First-principles data

Calculations on Cs2KGaF6 [Fm-3m] with PET-OMat-S (machine-learned potential) yield a V/N of 19.2 A^3/atom.

With GGA-PBEsol, we obtain for Nb3Ru3Ga2 [R3m] (lattice parameters set to V3Ru3Ga2 values) a computed energy band gap of 0.00 eV.

With TASK, we obtain for HgMn3Se3Te [P3m1] (remark: not the ground state) a maximum atom-resolved spin moment of 4.530 μB and a mh* (harmonic average over directions) of 0.287 m_0.

With vdW-DF2, we obtain for CaPdInGe [R3m] a heat of formation of -0.45 eV/atom.

Calculations on HfMoZr4N6 [Pm] with HISS+SOC yield a computed energy band gap of 0.00 eV.

With HSE, we obtain for Li2CdSiTe4 [I-42m] (-2.25% uniaxial strain parallel to [001]) a V/N of 30.2 A^3/atom.

Calculations on BaSnBi2 [Cmcm] with HSE (remark: doubtful: it includes the strain energy of another functional's geometry) yield a heat of formation of -0.45 eV/atom.

Calculations on 1T-platinum disulfide (sheared by +3.38% between the [1-100] and [0001] axes) with PET-OMat-S+D3(BJ) (machine-learned potential) (remark: doubtful: it relaxed to a cell whose proportions differ from the given one's by over 8%) yield an E_strained − E_unstrained of 2.466 meV per atom and a shearing stress of 1.350 GPa.

With GGA-PBEsol, we obtain for Na2LiFeH6 [P-3m1] (spiral order, spins rotating in 120° steps) a maximum atom-resolved spin moment of 1.091 μB and a ΔE vs. the FM-start solution of 2.531 meV per Fe atom.

With r²SCAN+rVV10, we obtain for CuAg3Mo2Te8 [F222] (biaxial ε∥ = -1%, (010) plane) a V/N of 30.5 A^3/atom.

Calculations on MgGa2O4 [R3m] with HSE yield a V/N of 10.3 A^3/atom.

Calculations on Y3Fe3Sn [Cmcm] with HSE (remark: doubtful: it includes the strain energy of another functional's geometry) yield a heat of formation of 0.06 eV/atom.

Calculations on HgMg2Zn2SeTe4 [Cm] (+2% (010) biaxial strain, out-of-plane dimension fixed) with r²SCAN yield an electron effective mass m* of 0.10 m_0.

Calculations on Ta2ZnC [R-3m] with GGA-PBEsol yield a Debye temperature from elastic constants of 381.6 K.

Calculations on Zr4Ir7Ge6 [Im-3m] (on the lattice of Zr4Co7Ge6) with TPSS yield a computed energy band gap of 0.00 eV.

With SG4, we obtain for Sc4Pt3Zn [P4/mmm] (biaxial ε∥ = +1.6%, (001) plane) a V/N of 17.7 A^3/atom.